| Compound | System | Theory | Remark | Result |
|---|---|---|---|---|
| CH3C(CH)N on the (110) surface of molybdenum | - | rev-vdW-DF2 | - | net Bader charge of the adsorbate -1.37 e; work-function difference between the surface with and without the adsorbate, one adsorbate per 1.12 nm² -0.42 eV; ω_max of the adsorbate (harmonic) 3035 cm⁻¹ |
| CH2C(CH)OH on the (0001) surface of ruthenium | - | rev-vdW-DF2 | - | net Bader charge of the adsorbate -0.53 e; work-function difference between the surface with and without the adsorbate, one adsorbate per 1.02 nm² -0.54 eV; ω_max of the adsorbate (harmonic) 3598 cm⁻¹ |
| N(CH3)2 adsorbed on Ir(111) | - | rev-vdW-DF2 | - | net Bader charge of the adsorbate -0.14 e; work-function difference between the surface with and without the adsorbate, one adsorbate per 1.03 nm² -1.00 eV; ω_max of the adsorbate (harmonic) 2986 cm⁻¹ |
| CoCp2 adsorbed on dried amorphous SiO2, with strained, exposed Si and 1.4 free OH per nm² | 0.69 intact molecules per nm² | r2SCAN+rVV10 | one small patch, and a learned potential made the glass; the surface is metastable, as it has a lower form | net Bader charge of the adsorbate 0.15 e; vacuum-level change caused by the adsorbate -1.49 eV; absolute value of the Hirshfeld magnetic moment on the adsorbate 0.91 μB |
| Si(OEt)4 adsorbed on Si(111), with one H on each top Si atom | 0.87 intact molecules per nm² | r2SCAN+rVV10 | - | net Bader charge of the adsorbate -0.03 e; vacuum-level change caused by the adsorbate -0.21 eV |
| Si(NCO)4/hydroxylated α-Al2O3(0001), bridging OH density 15.3 nm⁻² | 0.73 intact molecules per nm² | r2SCAN+rVV10 | - | net Bader charge of the adsorbate -0.02 e; vacuum-level change caused by the adsorbate 0.14 eV |